Formula & Space group & System & Theory & net spin within the atom's Voronoi cell [electrons] \\
\hline
monoclinic HfO2 & P2_1/c & W–C defect pair (WHf–CO), charge -2, spin 1, on the O site with 4 Hf at a mean 2.20 Å, about C1 symmetry, nucleus: Hf with 6 O at 2.08 to 2.27 Å and 1 C at 2.16 Å, 3.26 Å from the atom with the most spin & DD-PBE0 on HSE06 geometries & 0.024 \\